DFT results

We ran r²SCAN+SOC on a neutral H interstitial in Ti4Pt3 (R-3) (28-atom cell, Ti-rich) (remark: doubtful: it includes the strain energy of another functional's geometry) and found that its energy of formation is 0.31 eV.

When Cr8N (P4_2/mnm) is calculated with GGA-PBEsol, the E_f is -0.10 eV/atom.

When V7SiAl4C4 (Aem2) (far pair) is calculated with MACE-MPA-0 (machine-learned potential), the energy change ΔE on forming the pair from isolated defects is -0.105 eV.

We ran GGA-PBEsol on a neutral native Nb interstitial (Nb_i) in Sc2TaNbO8 (P2) (24-atom cell) and found that its net spin magnetic moment per cell is 1 μB and its highest spin magnetic moment among all atomic sites is 0.505 μB.

We ran PET-MAD-S 1.6 (machine-learned potential) on a Ba substitutional on K (BaK) in KAs2 (C2/m) (1 in 12) and found that its ΔE_sub is -0.94 eV.

When the TiCuB(001) surface (Cmcm) (7.5 Å film) is calculated with MS1 (remark: doubtful: it includes the strain energy of another functional's geometry), the γ_surf is 2.90 J m-2.

When a Te substitutional on S (TeS) (4-fold site) in magnesium pyrosulfate (P-1) (1 in 8) is calculated with HISS, the calculated widest DOS gap near the Fermi level E_F is 6.449 eV and the calculated E_LUMO − E_HOMO is 6.449 eV.

When Sn substituting for Sb (next to 3 Hf and 2 Mo) in HfMoSb4 (Cm) (1 in 32) is calculated with GGA-PBEsol, the ΔE_sub is 0.42 eV.

When VCo8 (I4/mmm) is calculated with GGA-PBEsol (remark: doubtful), the net magnetization is 1.06 μB per atom.

We ran rev-vdW-DF2 on Au4As4SeS3 (P1) (remark: doubtful: the cell and its end members may not have kept one structure) and found that its formation energy referenced to the Pca21 phases of AuAsS and AuAsSe is 1.199 meV/atom.

We ran r²SCAN on a neutral Sn vacancy (VSn) (site 5 of 6) in Sn6GeSi5 (P3m1) (36-atom cell, from the pure elements) and found that its energy of formation is 3.60 eV.

When Ni8In3AuZn4 (Immm) is calculated with GGA-PBEsol (remark: doubtful: the cell and its end members may not have kept one structure), the formation energy referenced to the I4/mmm phases of Ni2AuZn and Ni2InZn is 0.074 meV/atom.